Crystal; Space group; Case; Method; Remark; Result; measured
ZrWMo2S8; #156; La_{Zr} defect, 1 in 4; rVV10; -; substitution energy 2.1 eV; -
In6N2PAs3; #1; C_{As} defect (site 2 of 3), 1 in 6; PBEsol; -; computed gap between filled and empty levels 0.000 eV; -
TaNb2; -; (001) surface slab, about 10 Å thick, with V for the outermost Nb; PBEsol; -; "mean distance to the nearest neighbour 2.706 Å; height between the outermost atoms 7.511 Å; distance from a replaced site to the nearest atom of the rest of the film 2.639 Å"; -
ordered Cs0.4Li0.6I; #12; -; r2SCAN+D4; doubtful: it includes the strain energy of another functional's geometry; energy of formation -1.7 eV per atom; -
NiCu3(11-20) surface; #166; 6.2 Å film; PET-OMat-S (machine-learned potential); -; surface energy 1.9 J/m²; -
AuSn4; -; (010) surface slab, about 12 Å thick, with Sb for the outermost Sn; LDA; -; work function 4.5 eV; -
HfTa2SnSe8; P2/m; neutral Ta-on-Se antisite (next to 1 Sn and 2 Ta), 36-atom cell, from the pure elements; optB88-vdW; doubtful: it includes the strain energy of another functional's geometry; defect formation energy 2.4 eV; -
Ba2IrAgN; #123; C_{N} defect, 1 in 6; MACE-MPA-0 (machine-learned potential); -; substitution energy 1.1 eV; -
β′-MoO3; -; Zr_{Mo} defect (site 2 of 2), 1 in 8; r2SCAN; -; "computed widest gap near the Fermi level 0.829 eV; computed gap between filled and empty levels 0.732 eV"; undoped MoO3 (Pnma): band gap = 2.9 eV (direct)
CaFe2Si2(101) surface; #139; 10.8 Å film; HSE12s; doubtful; work function 4.6 eV; -
Ru2O5; #15; C_{O} defect (site 3 of 3), 1 in 20; r2SCAN+D3(BJ); -; density of states within about 0.4 eV of the Fermi level 0.566 states/eV per atom; -
Li2ScMnS4; #10; Cd_{Sc} defect, 1 in 4; HSE12s; -; "density of states within about 0.4 eV of the Fermi level 0.147 states/eV per atom; spin polarisation near the Fermi level 86.32 %; net spin moment of the cell 15 μB; largest spin moment on one atom 4.179 μB"; -
Au7Ag5; #12; neutral V_{Ag} defect (next to 2 Ag and 10 Au), 36-atom cell, Au-rich; r2SCAN; -; defect formation energy 0.5 eV; -
LaYAgZn; #99; -; r2SCAN; -; "lattice constant a 3.661 Å; lattice constant c 7.473 Å"; -
LaAgZn2(001) surface; #62; 15.3 Å film; BLYP; -; work function 1.8 eV; -
kagome KV3Sb5; -; As_{Sb} defect (3-fold site), 1 in 15; PBEsol+DMFT; -; "largest lasting moment of a d shell in the paramagnet 0.317 μB; largest instantaneous moment of a d shell 1.914 μB"; -
ordered Hf0.5Zr0.5Ta2AlC4; #1; -; r2SCAN; -; "density 10.60 g/cm³; mean distance to the nearest neighbour 2.201 Å; lattice constant a 5.475 Å; lattice constant b 6.323 Å; lattice constant c 6.329 Å; mean distance from Hf to its 6 nearest neighbours 2.256 Å"; -
skutterudite LaOs4As12; -; neutral V_{As} defect, 34-atom cell, from the pure elements; r2SCAN; -; defect formation energy 3.1 eV; -
Sc2MnFeCGe2(010) surface; #8; 7.3 Å film; HSE06; doubtful: it includes the strain energy of another functional's geometry; surface energy 1.7 J/m²; -
Re2STe3; P-1; -; PET-OMAD-S+D3(BJ) (machine-learned potential); -; bulk modulus 70 GPa; -
Sc3As2Se; #12; Sn_{As} defect, 1 in 10; MS0; -; density of states within about 0.4 eV of the Fermi level 0.273 states/eV per atom; -
InSeO3F; P21/m; -; SevenNet-0 (machine-learned potential); -; volume 16 Å³ per atom; -
Y5P4S(100) surface; #87; 8.8 Å film; HISS; -; density of states within about 0.2 eV of the Fermi level 0.202 states/eV per atom; -
InGaBP3(010) surface; #8; 7.3 Å film; r2SCAN; -; electron affinity 4.5 eV; -
MgC2; #136; In_{Mg} defect, 1 in 16; r2SCAN; -; "lattice constant a 3.930 Å; lattice constant c 4.930 Å; mean distance from the doped site to its 2 nearest neighbours 2.146 Å; change in volume per atom -0.388 %"; -
YCu4(001) surface; #139; 4.4 Å film; LDA; doubtful; density of states within about 0.2 eV of the Fermi level 0.579 states/eV per atom; -
Mg2CdSn3O6; #1; N_{O} defect (site 2 of 3), 1 in 12; r2SCAN+D3(BJ); -; "net spin moment of the cell 1 μB; largest spin moment on one atom 0.305 μB"; -
ScAuIn(10-10) surface; #189; 17.6 Å film; SOGGA; doubtful: it includes the strain energy of another functional's geometry; surface energy 1.6 J/m²; -
Cu2HgSiS2Se2(110) surface; #42; 5.6 Å film; PET-OMAD-S (machine-learned potential); -; surface energy 0.3 J/m²; -
FrRb2Ag3Sb2; R-3m; neutral Sb-on-Ag antisite, 32-atom cell, from the pure elements; PBEsol; doubtful; defect formation energy 0.8 eV; -
YTi2Ir2; I4/mmm; -; PBEsol; -; lowest optical phonon at the zone centre (negative if imaginary) 99.32 cm⁻¹; -
Mg2Ir3Zn6(100) surface; #12; 8.6 Å film; optB86b-vdW; doubtful: it includes the strain energy of another functional's geometry; surface energy 1.6 J/m²; -